DFT results

According to scalar-relativistic MP2, an isolated neutral H–Re atom pair (lowest-energy state found, classical scattering from the repulsive branch, as a function of c.m. collision energy) (remark: not checked against measurements) has a MTCS at 100 eV of 1.19 Å², a MTCS at 300 eV of 0.585 Å², a MTCS at 1000 eV of 0.227 Å² and a MTCS at 3000 eV of 0.0841 Å².
According to scalar-relativistic MP2, an isolated neutral V–Cd atom pair (lowest-energy state found, classical scattering from the repulsive branch, as a function of c.m. collision energy) (remark: not checked against measurements) has a MTCS at 100 eV of 4.27 Å², a MTCS at 300 eV of 2.58 Å², a MTCS at 1000 eV of 1.40 Å² and a MTCS at 3000 eV of 0.731 Å².
According to scalar-relativistic PBE0, an isolated neutral Na–Zn atom pair (lowest-energy state found, classical scattering from the repulsive branch, as a function of c.m. collision energy) (remark: not checked against measurements) has a MTCS at 100 eV of 2.79 Å², a MTCS at 300 eV of 1.64 Å², a MTCS at 1000 eV of 0.773 Å² and a MTCS at 3000 eV of 0.354 Å².
According to scalar-relativistic LDA, an isolated neutral N–W atom pair (lowest-energy state found, classical scattering from the repulsive branch, as a function of c.m. collision energy) (remark: not checked against measurements) has a MTCS at 100 eV of 2.60 Å², a MTCS at 300 eV of 1.65 Å², a MTCS at 1000 eV of 0.852 Å² and a MTCS at 3000 eV of 0.408 Å².
At the scalar-relativistic PBE0 level, a homonuclear pair of neutral potassium atoms in isolation (lowest-energy state found, classical scattering from the repulsive branch, as a function of c.m. collision energy) (remark: not checked against measurements) shows a MTCS at 100 eV of 3.83 Å², a MTCS at 300 eV of 2.08 Å², a MTCS at 1000 eV of 0.938 Å² and a MTCS at 3000 eV of 0.406 Å².
At the scalar-relativistic PBE0 level, an isolated neutral Y–Hg atom pair (lowest-energy state found, classical scattering from the repulsive branch, as a function of c.m. collision energy) (remark: not checked against measurements) shows a MTCS at 100 eV of 5.42 Å², a MTCS at 300 eV of 3.47 Å², a MTCS at 1000 eV of 2.01 Å² and a MTCS at 3000 eV of 1.11 Å².
At the scalar-relativistic MP2 level, an isolated pair of neutral F and Ga atoms (lowest electronic state found, classical scattering by the repulsive part of the potential, by centre-of-mass energy) (remark: not checked against measurements) shows a MTCS at 100 eV of 2.49 Å², a MTCS at 300 eV of 1.46 Å², a MTCS at 1000 eV of 0.688 Å² and a MTCS at 3000 eV of 0.314 Å².
According to scalar-relativistic ωB97M-V, an isolated neutral Ni–Lu atom pair (lowest-energy state found, classical scattering from the repulsive branch, as a function of c.m. collision energy) (remark: not checked against measurements) has a MTCS at 100 eV of 3.93 Å², a MTCS at 300 eV of 2.59 Å², a MTCS at 1000 eV of 1.53 Å² and a MTCS at 3000 eV of 0.859 Å².
According to scalar-relativistic ωB97M-V, an isolated neutral Si–Ge atom pair (lowest-energy state found, classical scattering from the repulsive branch, as a function of c.m. collision energy) (remark: not checked against measurements) has a MTCS at 100 eV of 3.13 Å², a MTCS at 300 eV of 1.83 Å², a MTCS at 1000 eV of 0.940 Å² and a MTCS at 3000 eV of 0.436 Å².
According to scalar-relativistic CCSD(T), an isolated neutral F–Sn atom pair (lowest-energy state found, classical scattering from the repulsive branch, as a function of c.m. collision energy) (remark: not checked against measurements) has a MTCS at 100 eV of 3.24 Å², a MTCS at 300 eV of 1.92 Å², a MTCS at 1000 eV of 0.948 Å² and a MTCS at 3000 eV of 0.440 Å².
According to scalar-relativistic PBE0, an isolated neutral Y–Sn atom pair (lowest-energy state found, classical scattering from the repulsive branch, as a function of c.m. collision energy) (remark: not checked against measurements) has a MTCS at 100 eV of 5.39 Å², a MTCS at 300 eV of 3.33 Å², a MTCS at 1000 eV of 1.85 Å² and a MTCS at 3000 eV of 0.980 Å².
At the scalar-relativistic r2SCAN level, an isolated neutral Y–I atom pair (lowest-energy state found, classical scattering from the repulsive branch, as a function of c.m. collision energy) (remark: not checked against measurements) shows a MTCS at 100 eV of 5.88 Å², a MTCS at 300 eV of 3.56 Å², a MTCS at 1000 eV of 1.90 Å² and a MTCS at 3000 eV of 1.01 Å².
At the scalar-relativistic CCSD(T) level, an isolated neutral Ar–Te atom pair (lowest-energy state found, classical scattering from the repulsive branch, as a function of c.m. collision energy) (remark: not checked against measurements) shows a MTCS at 100 eV of 4.80 Å², a MTCS at 300 eV of 2.84 Å², a MTCS at 1000 eV of 1.42 Å² and a MTCS at 3000 eV of 0.690 Å².
At the scalar-relativistic r2SCAN level, an isolated pair of neutral F and V atoms (lowest electronic state found, classical scattering by the repulsive part of the potential, by centre-of-mass energy) (remark: not checked against measurements) shows a MTCS at 100 eV of 2.16 Å², a MTCS at 300 eV of 1.24 Å², a MTCS at 1000 eV of 0.617 Å² and a MTCS at 3000 eV of 0.260 Å².
At the scalar-relativistic MP2 level, an isolated neutral He–Ru atom pair (lowest-energy state found, classical scattering from the repulsive branch, as a function of c.m. collision energy) (remark: not checked against measurements) shows a MTCS at 100 eV of 1.52 Å², a MTCS at 300 eV of 0.794 Å² and a MTCS at 1000 eV of 0.331 Å².
According to scalar-relativistic CCSD(T), an isolated pair of neutral Nb and Rh atoms (lowest electronic state found, classical scattering by the repulsive part of the potential, by centre-of-mass energy) (remark: not checked against measurements; less sure, as one determinant describes the pair poorly) has a MTCS at 100 eV of 4.42 Å², a MTCS at 300 eV of 2.99 Å², a MTCS at 1000 eV of 1.77 Å² and a MTCS at 3000 eV of 0.943 Å².
At the scalar-relativistic ωB97M-V level, an isolated neutral Ti–Tc atom pair (lowest-energy state found, classical scattering from the repulsive branch, as a function of c.m. collision energy) (remark: not checked against measurements) shows a MTCS at 100 eV of 3.56 Å², a MTCS at 300 eV of 2.34 Å², a MTCS at 1000 eV of 1.33 Å² and a MTCS at 3000 eV of 0.675 Å².
At the scalar-relativistic MP2 level, an isolated neutral I–Tl atom pair (lowest-energy state found, classical scattering from the repulsive branch, as a function of c.m. collision energy) (remark: not checked against measurements) shows a MTCS at 100 eV of 6.11 Å², a MTCS at 300 eV of 4.03 Å², a MTCS at 1000 eV of 2.35 Å² and a MTCS at 3000 eV of 1.31 Å².
At the scalar-relativistic PBE0 level, an isolated neutral Mg–Ta atom pair (lowest-energy state found, classical scattering from the repulsive branch, as a function of c.m. collision energy) (remark: not checked against measurements) shows a MTCS at 100 eV of 3.83 Å², a MTCS at 300 eV of 2.23 Å², a MTCS at 1000 eV of 1.14 Å² and a MTCS at 3000 eV of 0.572 Å².
According to scalar-relativistic CCSD(T), an isolated neutral Ba–Ta atom pair (lowest-energy state found, classical scattering from the repulsive branch, as a function of c.m. collision energy) (remark: not checked against measurements; less sure, as one determinant describes the pair poorly) has a MTCS at 100 eV of 5.87 Å², a MTCS at 300 eV of 3.79 Å² and a MTCS at 1000 eV of 2.16 Å².
At the scalar-relativistic MP2 level, an isolated neutral Te–Tl atom pair (lowest-energy state found, classical scattering from the repulsive branch, as a function of c.m. collision energy) (remark: not checked against measurements) shows a MTCS at 100 eV of 5.94 Å² and a MTCS at 300 eV of 3.96 Å².
According to scalar-relativistic PBE0, an isolated pair of neutral O and Cs atoms (lowest electronic state found, classical scattering by the repulsive part of the potential, by centre-of-mass energy) (remark: not checked against measurements) has a MTCS at 100 eV of 3.17 Å², a MTCS at 300 eV of 1.93 Å², a MTCS at 1000 eV of 0.934 Å² and a MTCS at 3000 eV of 0.428 Å².
At the scalar-relativistic PBE0 level, an isolated neutral P–Ge atom pair (lowest-energy state found, classical scattering from the repulsive branch, as a function of c.m. collision energy) (remark: not checked against measurements) shows a MTCS at 100 eV of 3.26 Å², a MTCS at 300 eV of 1.89 Å², a MTCS at 1000 eV of 0.975 Å² and a MTCS at 3000 eV of 0.456 Å².
At the scalar-relativistic ωB97M-V level, an isolated neutral Be–Na atom pair (lowest-energy state found, classical scattering from the repulsive branch, as a function of c.m. collision energy) (remark: not checked against measurements) shows a MTCS at 100 eV of 1.35 Å², a MTCS at 300 eV of 0.656 Å², a MTCS at 1000 eV of 0.222 Å² and a MTCS at 3000 eV of 0.0695 Å².